DFT results

- Al1 In1 Li2 Se4 in I-4: TM (remark: doubtful: it includes the strain energy of another functional's geometry) formation enthalpy -0.98 eV atom⁻¹
- Al2 La1 Mg1 in P4/mmm: MACE-MPA-0 (machine-learned potential) formation enthalpy -0.24 eV atom⁻¹
- Br5 Cs2 Mo1 O1 in I4mm: AM05 formation enthalpy -1.57 eV atom⁻¹
- Ga1 Hf2 Zn1 in Amm2: N12 formation enthalpy -0.39 eV atom⁻¹
- As1 In4 P2 Te1 in Cmmm: r2SCAN+SOC formation enthalpy -0.15 eV atom⁻¹
- Ag2 Al1 Eu2 in Immm: SevenNet-0 (machine-learned potential) formation enthalpy -0.32 eV atom⁻¹
- Cs2 Lu1 S4 Sc1 in P-3m1: r²SCAN formation enthalpy -2.05 eV atom⁻¹
- B1 Ba1 F1 Mg1 O3 in P-6: LDA formation enthalpy -3.43 eV atom⁻¹
- TiPtAg in P4/nmm: PET-MAD-S 1.6 (machine-learned potential) formation enthalpy -0.55 eV atom⁻¹
- Ge1 Ru2 Ti1 in P4/mmm: r²SCAN formation enthalpy -0.69 eV atom⁻¹
- Co4 Ir1 Sc1 in F-43m: r2SCAN+rVV10 (remark: doubtful: it includes the strain energy of another functional's geometry) formation enthalpy -0.26 eV atom⁻¹
- Ag1 Sn2 Te3 in Immm: r²SCAN formation enthalpy -0.20 eV atom⁻¹
- Br1 H1 I1 Sc1 in P6₃mc: PET-MAD-S 1.6+D3(BJ) (machine-learned potential) formation enthalpy -1.52 eV atom⁻¹
- Mg1 S3 Zn2 in P-3m1: r²SCAN formation enthalpy -1.00 eV atom⁻¹
- Bi3 Ga1 Hf2 in P-4m2: PET-OMat-S (machine-learned potential) formation enthalpy -0.12 eV atom⁻¹
- Ag2 F1 H2 Rb1 in I4/mmm: PBEsol formation enthalpy -0.41 eV atom⁻¹